Calculated properties

Q: What does r2SCAN+rVV10 give for monoclinic Ba<sub>2</sub>CaAl<sub>2</sub>As<sub>4</sub> (C2/m) (temp. 300 K)?
A: The third-order force as a percentage of the second-order force for classical thermal displacements is 19, the percent 4-phonon contribution to τ⁻¹ of heat-carrying phonons is 6 and the percentage of lattice thermal conductivity from wave-like tunnelling is 3.

Task: estimate the r²SCAN result for LiPdGaF6 (P-31c).
Answer: average on-site force constant of Li 60 N/m, average on-site force constant of Pd 207 N/m, average on-site force constant of Ga 368 N/m and average on-site force constant of F 130 N/m